Calculated properties

RPBE on r2SCAN+rVV10 geometries predicts that a shorted capacitor of polar (Pca21) HfO2 (111) between Ru(0001) electrodes (8 cation planes thick, hcp Ru strained to fit the film, abrupt single-domain model, polarization counted from cubic fluorite) (remark: the same calculation in HSE06 missed its lab check) has an electron barrier height for polarization directed away from the interface of 1.95 eV, an n-type SBH (polarization into the interface) of 2.17 eV, an EF − EV at the interface that the polarisation points away from of 2.60 eV and a φBp at the interface where P points from the film into the electrode of 2.38 eV.

PBEsol with a finer k-mesh on r2SCAN+rVV10 geometries gives a shorted capacitor of polar (Pca21) Hf0.5Zr0.5O2 (111) between Ru(0001) electrodes (6 cation planes thick, ordered alloy, hcp Ru strained to fit the film, abrupt single-domain model, polarization counted from cubic fluorite, with In in place of all the outermost cations and 1/2 O removed for each outermost cation at its top interface, polarized toward the top interface) (remark: the same calculation in HSE06 missed its lab check) an electron barrier height for polarization directed away from the interface of 1.62 eV, an n-type SBH (polarization into the interface) of 2.57 eV, an EF − EV at the interface that the polarisation points away from of 2.38 eV and a φBp at the interface where P points from the film into the electrode of 1.42 eV.

TASK on r2SCAN+rVV10 geometries predicts that an orthorhombic (Pca2_1) Hf0.5Zr0.5O2(001) ferroelectric capacitor with Ti-terminated TiN(111) electrodes at zero bias (8 cation planes thick, ordered alloy, rock-salt TiN strained to fit the film, abrupt single-domain model, polarization counted from cubic fluorite, with 1/2 O removed and 1/2 F added for each outermost cation at its top interface, polarized away from the top interface) (remark: the same calculation in HSE06 missed its lab check; the film became distorted at an interface) has an electron barrier height for polarization directed away from the interface of 1.13 eV, an n-type SBH (polarization into the interface) of 0.53 eV, an EF − EV at the interface that the polarisation points away from of 4.18 eV and a φBp at the interface where P points from the film into the electrode of 4.78 eV.

HSE06 band edges on the r2SCAN+rVV10 line-up gives a shorted capacitor of wurtzite Al0.86Sc0.14N (0001) between Nb-ended NbN(111) electrodes (8 cation planes thick, ordered alloy with zigzag chains of the rarer cation, rock-salt NbN strained to fit the film, abrupt single-domain model) (remark: this method missed its lab check) an electron barrier height for polarization directed away from the interface of 1.40 eV, an n-type SBH (polarization into the interface) of 2.43 eV, an EF − EV at the interface that the polarisation points away from of 3.50 eV and a φBp at the interface where P points from the film into the electrode of 2.46 eV.

spin-polarized r2SCAN+rVV10 on geometries relaxed without spin predicts that an orthorhombic (Pca2_1) ZrO2(001) ferroelectric capacitor with Ti-terminated TiN(111) electrodes at zero bias (8 cation planes thick, rock-salt TiN strained to fit the film, abrupt single-domain model, polarization counted from cubic fluorite, with 1 O added for each outermost cation at its top interface, polarized toward the top interface) (remark: the same calculation in HSE06 missed its lab check) has an electron barrier height for polarization directed away from the interface of 0.97 eV, an n-type SBH (polarization into the interface) of 1.17 eV, an EF − EV at the interface that the polarisation points away from of 3.48 eV and a φBp at the interface where P points from the film into the electrode of 3.29 eV.

TASK on r2SCAN+rVV10 geometries predicts that a short-circuited W(110)/ZrO2(001)/W(110) capacitor with a polar Pca2_1 film (8 cation planes thick, bcc W strained to fit the film, abrupt single-domain model, polarization counted from cubic fluorite, with 1/2 H added for each outermost cation at its top interface, polarized toward the top interface) (remark: the same calculation in HSE06 missed its lab check) has an electron barrier height for polarization directed away from the interface of 1.88 eV, an n-type SBH (polarization into the interface) of 2.04 eV, an EF − EV at the interface that the polarisation points away from of 3.24 eV and a φBp at the interface where P points from the film into the electrode of 3.09 eV.

PBEsol on r2SCAN+rVV10 geometries predicts that a short-circuited Ru(0001)/ZrO2(111)/Ru(0001) capacitor with a polar Pca2_1 film (6 cation planes thick, hcp Ru strained to fit the film, abrupt single-domain model, polarization counted from cubic fluorite, with 1/2 O added and 1/2 H added for each outermost cation at its top interface, polarized away from the top interface) (remark: the same calculation in HSE06 missed its lab check) has an electron barrier height for polarization directed away from the interface of 1.67 eV, an n-type SBH (polarization into the interface) of 1.63 eV, an EF − EV at the interface that the polarisation points away from of 2.15 eV and a φBp at the interface where P points from the film into the electrode of 2.19 eV.

PBEsol on r2SCAN+rVV10 geometries predicts that a shorted capacitor of wurtzite Al0.86B0.14N (0001) between Si-ended NiSi2(111) electrodes (8 cation planes thick, ordered alloy with zigzag chains of the rarer cation, fluorite-type NiSi2 strained to fit the film, abrupt single-domain model) (remark: the same calculation in HSE06 missed its lab check; the electrode is strained by up to 5.8%; an electrode reconstructed) has an electron barrier height for polarization directed away from the interface of 1.75 eV, an n-type SBH (polarization into the interface) of 2.37 eV, an EF − EV at the interface that the polarisation points away from of 2.75 eV and a φBp at the interface where P points from the film into the electrode of 2.14 eV.

PBEsol in Quantum ESPRESSO on r2SCAN+rVV10 geometries predicts that an orthorhombic (Pca2_1) Hf0.5Zr0.5O2(001) ferroelectric capacitor with Mo-terminated MoN(0001) electrodes at zero bias (8 cation layers, ordered cation arrangement, NiAs-type MoN pseudomorphic to the film, single ferroelectric domain, abrupt junctions, P relative to centrosymmetric cubic fluorite) (remark: the same calculation in HSE06 missed its lab check; the electrode is strained by up to 8.1%) has an electron barrier height for polarization directed away from the interface of 1.04 eV, an n-type SBH (polarization into the interface) of 1.96 eV, an EF − EV at the interface that the polarisation points away from of 3.02 eV and a φBp at the interface where P points from the film into the electrode of 2.10 eV.

PBEsol with a finer k-mesh on r2SCAN+rVV10 geometries predicts that a shorted capacitor of polar (Pca21) Hf0.5Zr0.5O2 (001) between Hf-ended HfN(111) electrodes (8 cation planes thick, ordered alloy, rock-salt HfN strained to fit the film, abrupt single-domain model, polarization counted from cubic fluorite) (remark: the same calculation in HSE06 missed its lab check; the electrode is strained by up to 5.3%; the film became distorted at an interface) has an n-type SBH (polarization into the interface) of 0.33 eV.

RPBE on r2SCAN+rVV10 geometries predicts that a shorted capacitor of wurtzite Al0.86Sc0.14N (0001) between Ti(0001) electrodes (8 cation planes thick, ordered alloy with zigzag chains of the rarer cation, hcp Ti strained to fit the film, single domain) (remark: the same calculation in HSE06 missed its lab check; an interface reacted) has an electron barrier height for polarization directed away from the interface of 0.70 eV, an n-type SBH (polarization into the interface) of 1.72 eV, an EF − EV at the interface that the polarisation points away from of 2.83 eV and a φBp at the interface where P points from the film into the electrode of 1.81 eV.

RPBE on r2SCAN+rVV10 geometries predicts that a wurtzite-phase Ga0.67Sc0.33N (0001) layer between two grounded Zr-terminated ZrB2 (0001) contacts (8 cation monolayers, ordered supercell with zigzag chains of the less abundant cation, AlB2-type ZrB2 strained to match the film in-plane, single-domain) (remark: the same calculation in HSE06 missed its lab check; an interface reacted; carriers spilled into the film in r2SCAN+rVV10, so barriers and fields reflect a pinned band edge, not the interface) has an electron barrier height for polarization directed away from the interface of -0.26 eV, an n-type SBH (polarization into the interface) of 1.51 eV, an EF − EV at the interface that the polarisation points away from of 3.44 eV and a φBp at the interface where P points from the film into the electrode of 1.67 eV.

RPBE on r2SCAN+rVV10 geometries predicts that a t-phase (P42/nmc) HfO2(100) capacitor with shorted top and bottom Ir(110) electrodes (8-cation-layer film on the polar-phase lattice, indexed pseudocubically, 4-fold axis in the plane parallel to the polar phase's long axis, fcc Ir coherently strained to the film, sharp interfaces, monodomain) (remark: the same calculation in HSE06 missed its lab check) has a conduction band offset from the electrode Fermi level, mean of both interfaces of 2.05 eV and a hole barrier height averaged over both interfaces of 2.67 eV.

LDA on r2SCAN+rVV10 geometries predicts that a wurtzite Al0.86B0.14N(0001) film sandwiched between two Cu(111) electrodes under short-circuit boundary conditions (8 cation layers thick, ordered alloy with minority cations in zigzag chains, fcc Cu strained to match the film, abrupt interfaces, single domain) (remark: the same calculation in HSE06 missed its lab check; the electrode is strained by up to 6.1%) has an electron barrier height for polarization directed away from the interface of 3.31 eV, an n-type SBH (polarization into the interface) of 2.71 eV, an EF − EV at the interface that the polarisation points away from of 1.22 eV and a φBp at the interface where P points from the film into the electrode of 1.82 eV.

RPBE on r2SCAN+rVV10 geometries gives a shorted capacitor of polar (Pca21) HfO2 (001) between Ti-ended TiN(111) electrodes (8 cation planes thick, rock-salt TiN strained to fit the film, abrupt single-domain model, polarization counted from cubic fluorite, with 1/2 F added for each outermost cation at its top interface, polarized toward the top interface) (remark: the same calculation in HSE06 missed its lab check) an electron barrier height for polarization directed away from the interface of 0.99 eV, an n-type SBH (polarization into the interface) of 0.74 eV, an EF − EV at the interface that the polarisation points away from of 3.56 eV and a φBp at the interface where P points from the film into the electrode of 3.81 eV.

RPBE on r2SCAN+rVV10 geometries gives a ferroelectric orthorhombic (Pca2_1) ZrO2 (001) film sandwiched between short-circuited NiO2-terminated LaNiO3(001) electrodes (8 metal-cation planes, cubic perovskite LaNiO3 coherently strained to the film, abrupt and single-domain, polarization relative to the cubic fluorite phase) (remark: the same calculation in HSE06 missed its lab check; the electrode is strained by up to 5.7%; an electrode reconstructed; sensitive to spin; carriers spilled into the film in r2SCAN+rVV10, so barriers and fields reflect a pinned band edge, not the interface) an electron barrier height for polarization directed away from the interface of 3.83 eV, an n-type SBH (polarization into the interface) of 3.81 eV, an EF − EV at the interface that the polarisation points away from of 0.12 eV and a φBp at the interface where P points from the film into the electrode of 0.15 eV.

PBEsol on r2SCAN+rVV10 geometries predicts that a shorted capacitor of monoclinic (P21/c) Hf0.5Zr0.5O2 (001) between Ta-ended TaN(111) electrodes (8 cation planes thick, ordered alloy, clamped to the polar phase's lattice, twofold axis a along the polar phase's long axis, rock-salt TaN strained to fit the film, abrupt single-domain model) (remark: the same calculation in HSE06 missed its lab check; a band edge may be pinned at the Fermi level) has a conduction band offset from the electrode Fermi level, mean of both interfaces of 0.28 eV and a hole barrier height averaged over both interfaces of 3.51 eV.

PBEsol on r2SCAN+rVV10 geometries gives a shorted capacitor of monoclinic (P21/c) Hf0.5Zr0.5O2 (001) between RuAl(110) electrodes (8 cation planes thick, ordered alloy, clamped to the polar phase's lattice, twofold axis a along the polar phase's long axis, CsCl-type RuAl strained to fit the film, abrupt single-domain model) (remark: the same calculation in HSE06 missed its lab check) a conduction band offset from the electrode Fermi level, mean of both interfaces of 1.05 eV and a hole barrier height averaged over both interfaces of 2.75 eV.

HSE06 band edges on the r2SCAN+rVV10 line-up gives a ferroelectric orthorhombic (Pca2_1) HfO2 (001) film sandwiched between short-circuited LaO-terminated LaNiO3(001) electrodes (8 metal-cation planes, cubic perovskite LaNiO3 coherently strained to the film, abrupt and single-domain, polarization relative to the cubic fluorite phase) (remark: this method missed its lab check; the electrode is strained by up to 6.6%; an electrode reconstructed) an electron barrier height for polarization directed away from the interface of 3.71 eV, an n-type SBH (polarization into the interface) of 3.37 eV, an EF − EV at the interface that the polarisation points away from of 2.38 eV and a φBp at the interface where P points from the film into the electrode of 2.72 eV.

HSE06 band edges on the r2SCAN+rVV10 line-up gives a capacitor at V = 0 (film: wurtzite ZnO (0001), both electrodes: HfN (111) with N termination) (sharp-interface monodomain model, 8 cation planes, HfN (NaCl prototype, Fm-3m) strained to the film's in-plane cell) (remark: this method missed its lab check; an electrode reconstructed; sensitive to the k-mesh; carriers spilled into the film in r2SCAN+rVV10, so barriers and fields reflect a pinned band edge, not the interface) an electron barrier height for polarization directed away from the interface of -0.82 eV, an n-type SBH (polarization into the interface) of 0.10 eV, an EF − EV at the interface that the polarisation points away from of 3.37 eV and a φBp at the interface where P points from the film into the electrode of 2.45 eV.

RPBE on r2SCAN+rVV10 geometries gives a shorted metal-insulator-metal capacitor with CoAl(110) electrodes and a wurtzite Ga0.67Sc0.33N(0001) dielectric (monodomain layer 8 cation planes thick, lower-fraction cation ordered into zigzag chains, abrupt junctions, CoAl (CsCl prototype) strained to be commensurate with the layer) (remark: the same calculation in HSE06 missed its lab check; the electrode is strained by up to 6.6%) an electron barrier height for polarization directed away from the interface of 1.07 eV, an n-type SBH (polarization into the interface) of 1.79 eV, an EF − EV at the interface that the polarisation points away from of 2.12 eV and a φBp at the interface where P points from the film into the electrode of 1.40 eV.

HSE06 band edges on the r2SCAN+rVV10 line-up gives a short-circuited Mo(110)/HfO2(001)/Mo(110) capacitor with a polar Pca2_1 film (8 cation planes thick, bcc Mo strained to fit the film, abrupt single-domain model, polarization counted from cubic fluorite, with 1/2 O removed for each outermost cation at its top interface, polarized toward the top interface) (remark: this method missed its lab check) an electron barrier height for polarization directed away from the interface of 2.18 eV, an n-type SBH (polarization into the interface) of 1.41 eV, an EF − EV at the interface that the polarisation points away from of 3.92 eV and a φBp at the interface where P points from the film into the electrode of 4.69 eV.

RPBE on r2SCAN+rVV10 geometries gives a shorted capacitor of polar (Pca21) ZrO2 (001) between Mo(110) electrodes (10 cation planes thick, bcc Mo strained to fit the film, abrupt single-domain model, polarization counted from cubic fluorite) (remark: the same calculation in HSE06 missed its lab check) an electron barrier height for polarization directed away from the interface of 1.25 eV, an n-type SBH (polarization into the interface) of 1.23 eV, an EF − EV at the interface that the polarisation points away from of 2.69 eV and a φBp at the interface where P points from the film into the electrode of 2.71 eV.

LDA on r2SCAN+rVV10 geometries predicts that the short-circuited Ir/KNbO3/Ir heterostructure (tetragonal P4mm film, all layers (001)-oriented) (thickness 16 cation planes, NbO2 at the lower interface and KO at the upper, fcc Ir at the film's in-plane lattice constant, abrupt interfaces, one domain, P↑ pointing at the top interface) (remark: the same calculation in HSE06 missed its lab check; sensitive to the k-mesh; a band edge is near the Fermi level in r2SCAN+rVV10, so carriers may spill into the film) has an electron barrier height for polarization directed away from the interface of 0.12 eV, an n-type SBH (polarization into the interface) of -0.11 eV, an EF − EV at the interface that the polarisation points away from of 1.41 eV and a φBp at the interface where P points from the film into the electrode of 1.64 eV.

spin-polarized r2SCAN+rVV10 on geometries relaxed without spin predicts that an orthorhombic (Pca2_1) Hf0.5Zr0.5O2(001) ferroelectric capacitor with O-terminated RuO2(100) electrodes at zero bias (8 cation planes thick, ordered alloy, rutile RuO2 strained to fit the film, abrupt single-domain model, polarization counted from cubic fluorite, with 1/2 O removed and 1/2 N added for each outermost cation at its top interface, polarized away from the top interface) (remark: the same calculation in HSE06 missed its lab check; an electrode reconstructed; sensitive to spin) has an electron barrier height for polarization directed away from the interface of 2.89 eV, an n-type SBH (polarization into the interface) of 1.82 eV, an EF − EV at the interface that the polarisation points away from of 1.70 eV and a φBp at the interface where P points from the film into the electrode of 2.77 eV.

spin-polarized r2SCAN+rVV10 on geometries relaxed without spin gives a short-circuited Ti(0001)/wurtzite Zn0.67Mg0.33O(0001)/Ti(0001) capacitor (8 cation layers thick, ordered alloy with zigzag minority-cation chains, hcp Ti strained to match the film, single domain) (remark: the same calculation in HSE06 missed its lab check; an electrode reconstructed; an interface reacted; a band edge is near the Fermi level in r2SCAN+rVV10, so carriers may spill into the film) an electron barrier height for polarization directed away from the interface of -0.49 eV, an n-type SBH (polarization into the interface) of -0.23 eV, an EF − EV at the interface that the polarisation points away from of 2.63 eV and a φBp at the interface where P points from the film into the electrode of 2.36 eV.

PBEsol with a finer k-mesh on r2SCAN+rVV10 geometries gives a short-circuited WSi2(001)/Hf0.5Zr0.5O2(001)/WSi2(001) capacitor with a ferroelectric Pca2_1 film and Si-terminated electrodes (8 cation planes thick, ordered alloy, tetragonal WSi2 strained to fit the film, abrupt single-domain model, polarization counted from cubic fluorite) (remark: the same calculation in HSE06 missed its lab check) an n-type SBH (polarization into the interface) of 1.96 eV.

PBEsol on r2SCAN+rVV10 geometries predicts that a shorted capacitor of polar (Pca21) ZrO2 (001) on Ti-ended TiN(111) and under Mo(110) (8 cation planes thick, rock-salt TiN and bcc Mo strained to fit the film, abrupt single-domain model, polarization counted from cubic fluorite, polarized away from the top interface) (remark: the same calculation in HSE06 missed its lab check; a band edge is near the Fermi level in r2SCAN+rVV10, so carriers may spill into the film; electrons in the film probably pin an interface's barrier) has an electron barrier height for polarization directed away from the interface of 1.12 eV, an n-type SBH (polarization into the interface) of 0.21 eV, an EF − EV at the interface that the polarisation points away from of 2.74 eV and a φBp at the interface where P points from the film into the electrode of 3.65 eV.

TASK on r2SCAN+rVV10 geometries predicts that a shorted capacitor of tetragonal (P4mm) BaTiO3 (001) on SrO-ended SrRuO3(001) and under Au(001) (TiO2-ended film 17 cation planes thick, cubic perovskite SrRuO3 and fcc Au in-plane matched to the film, abrupt single-domain, down-polarized state reached by spontaneous switching from up) (remark: the same calculation in HSE06 missed its lab check; sensitive to the k-mesh; a band edge is near the Fermi level in r2SCAN+rVV10, so carriers may spill into the film) has an electron barrier height for polarization directed away from the interface of 0.31 eV, an n-type SBH (polarization into the interface) of 0.27 eV, an EF − EV at the interface that the polarisation points away from of 2.32 eV and a φBp at the interface where P points from the film into the electrode of 2.35 eV.

PBEsol with a finer k-mesh on r2SCAN+rVV10 geometries gives an MFM capacitor of wurtzite-structure Al0.67Sc0.33N (0001) on W(110) and under Al(111), with the electrodes shorted (8 cation planes thick, ordered alloy with zigzag chains of the rarer cation, bcc W and fcc Al strained to fit the film, abrupt single-domain model, polarized away from the top interface) (remark: the same calculation in HSE06 missed its lab check; an electrode reconstructed) an electron barrier height for polarization directed away from the interface of 0.79 eV, an n-type SBH (polarization into the interface) of 1.22 eV, an EF − EV at the interface that the polarisation points away from of 2.14 eV and a φBp at the interface where P points from the film into the electrode of 1.71 eV.

PBEsol with a finer k-mesh on r2SCAN+rVV10 geometries gives the Ir(111)/Pca2_1-Hf0.5Zr0.5O2(111)/Ir(111) junction in short circuit (6 cation planes thick, ordered alloy, fcc Ir strained to fit the film, abrupt single-domain model, polarization counted from cubic fluorite, with 1/2 F added for each outermost cation at its top interface, polarized away from the top interface) (remark: the same calculation in HSE06 missed its lab check) an electron barrier height for polarization directed away from the interface of 2.04 eV, an n-type SBH (polarization into the interface) of 2.01 eV, an EF − EV at the interface that the polarisation points away from of 1.97 eV and a φBp at the interface where P points from the film into the electrode of 2.00 eV.

r2SCAN+rVV10 gives wurtzite Al0.67Sc0.33N(0001) grown on Mo(110) and capped with W(110), under short-circuit conditions (8 cation planes thick, ordered alloy with zigzag chains of the rarer cation, bcc Mo and bcc W strained to fit the film, abrupt single-domain model, polarized away from the top interface) (remark: the same calculation in HSE06 missed its lab check) an electron barrier height for polarization directed away from the interface of 0.96 eV, an n-type SBH (polarization into the interface) of 1.42 eV, an EF − EV at the interface that the polarisation points away from of 2.37 eV and a φBp at the interface where P points from the film into the electrode of 1.92 eV.